First-principles data

Rh4Ni3Ge (space group I4/mmm), (100) surface, 9.5 Å film | PBEsol | magnetic moment 0.3 Bohr magnetons per atom